Simulation summary

Task: estimate the PBEsol (partly with r2SCAN force constants) + T-matrix and Boltzmann transport result for cadmium at the silicon position (Cd_Si) in zinc-blende SiC (defect conc. 1E20/cm3, q = +1, 3 unpaired e⁻, excl. free-carrier scattering) (remark: the same calculation in r2SCAN missed its lab check on dopants that give free carriers; the defect's scattering is probably a little low; leaves out scattering by the defect's spin or reorientation; from a small supercell, whose images affect the defect strongly; sensitive to a small gap between the defect's levels).
Answer: mean phonon-defect scattering rate from the force-constant change alone (2 THz) 0.32 ns⁻¹, mean phonon-defect scattering rate from the force-constant change alone (3 THz) 1.7 ns⁻¹, mean phonon-defect scattering rate from the force-constant change alone (4 THz) 6.3 ns⁻¹, mean phonon-defect scattering rate from the force-constant change alone (6 THz) 82 ns⁻¹, mean phonon-defect scattering rate from the force-constant change alone (8 THz) 140 ns⁻¹ and mean phonon-defect scattering rate from the force-constant change alone (12 THz) 82 ns⁻¹